| compound | space group | system | functional | remark | result |
|---|---|---|---|---|---|
| trigonal Ru-Co-Ni compound Ru2Co3Ni(11-20) surface | P3m1, #156 | 6.5 Å film | HSE06 | - | maximum local spin moment 2.169 μ_B |
| rhombohedral MgSc2MnO6 (magnesium scandium manganese oxide) | R-3, #148 | (11-20) surface, 10.5 Å film | r2SCAN | - | maximum local spin moment 2.625 μ_B |
| orthorhombic Mn2ZrWO8 (manganese zirconium tungsten oxide) | Cmmm, #65 | - | r²SCAN+rVV10 | not the ground state | maximum local spin moment 3.458 μ_B |
| monoclinic Y2V2O7 (yttrium vanadium oxide) | C2/m, #12 | (110) surface, 5.3 Å film | PBEsol+SOC | - | maximum local spin moment 0.903 μ_B; largest absolute orbital contribution to an atom's magnetic moment 0.032 μ_B |